Calculated properties

- thermal ALD of Cu on Cu(111) with [Cu(iPr-amd)]2 as precursor and SiH(CH$_{3}$)$_{3}$ as co-reactant, doses: 10 Pa for 2 s then 100 Pa for 10 s, with 5 s purges, iPr-amd: N,N'-diisopropylacetamidinate: a mean-field microkinetic model on r2SCAN+rVV10//rev-vdW-DF2 (worse than guessing on published processes) (remark: this model missed its lab check; the precursor already loosens a ligand as it lands; the model has no sink for the precursor's carbon, so any that stays limits growth; unlimited, CVD-like growth from an endless supply of gas) net Cu growth per cycle (100 °C) 3.0 atoms/nm², net Cu growth per cycle (200 °C) 5800 atoms/nm²